Simulation summary

- wurtzite GaN, manganese replacing gallium neighboring zinc replacing gallium, charge +1, spin 1, about Cs symmetry, nucleus: Mn with 4 N at 1.75 to 1.83 Å, part of the defect and with the most spin: HSE Voronoi spin population of the atom 2.217 electrons, site-projected net spin of s character (PAW sphere) 0.016 electrons, p contribution to the site's PAW-sphere spin magnetisation -0.007 electrons, d contribution to the site's PAW-sphere spin magnetisation 2.180 electrons
- diamond-cubic Ge [Fd-3m], vacancy of Ge next to interstitial H, at the measured lattice, charge -2, spin 1/2, about Cs symmetry, nucleus: Ge with 4 Ge at 2.45 to 2.46 Å, 4.31 Å from the atom with the most spin, mean of 2 alike: r2SCAN on HSE06 geometries (remark: probably depends on the cell's size; sensitive to the k-mesh) Voronoi spin population of the atom 0.017 electrons
- monoclinic HfO₂ [P2₁/c, #14], nitrogen replacing oxygen neighboring strontium replacing hafnium, charge +2, spin 1/2, on the O site with 3 Hf at a mean 2.08 Å, about C1 symmetry, nucleus: Hf with 7 O at 2.03 to 2.36 Å, 3.24 Å from the atom with the most spin: HSE Voronoi spin population of the atom 0.010 electrons, p contribution to the site's PAW-sphere spin magnetisation 0.001 electrons, d contribution to the site's PAW-sphere spin magnetisation 0.007 electrons
- anatase TiO₂ [I4₁/amd, #141], chromium replacing titanium, charge 0, spin 1, about C2v symmetry, nucleus: Ti with 6 O at 1.94 to 1.98 Å, 3.75 Å from the atom with the most spin, mean of 2 alike: PBEsol on HSE06 geometries Voronoi spin population of the atom 0.013 electrons
- diamond cubic Si [Fd3̄m, #227], tin substitutional neighboring cobalt in an interstitial position, charge +1, spin 1, about C2v symmetry, nucleus: Sn with 4 Si at 2.52 to 2.57 Å and 1 Co at 2.85 Å, part of the defect, 2.85 Å from the atom with the most spin: PBEsol on HSE06 geometries Voronoi spin population of the atom 0.005 electrons
- 4H-SiC, gallium replacing silicon neighboring vanadium replacing silicon, 4H polytype, charge -1, spin 1/2, on the hexagonal site of Si and the quasi-cubic site of Si, about Cs symmetry, nucleus: Si with 4 C at 1.84 to 1.90 Å, 3.12 Å from the atom with the most spin, mean of 2 alike: DD-PBE0 on HSE06 geometries Voronoi spin population of the atom 0.007 electrons
- zinc-blende GaP [F-43m], Si on Ga's site next to Si on Ga's site, charge +1, spin 1/2, about C2v symmetry, nucleus: Si with 4 P at 2.28 to 2.31 Å, part of the defect and with the most spin, mean of 2 alike: DD-PBE0 on HSE06 geometries Voronoi spin population of the atom 0.159 electrons
- m-ZrO₂, molybdenum replacing zirconium, charge +1, spin 1/2, about C1 symmetry, nucleus: Zr with 7 O at 2.03 to 2.28 Å, 3.32 Å from the atom with the most spin: HSE Voronoi spin population of the atom 0.001 electrons, site-projected net spin of s character (PAW sphere) 0.001 electrons, d contribution to the site's PAW-sphere spin magnetisation 0.001 electrons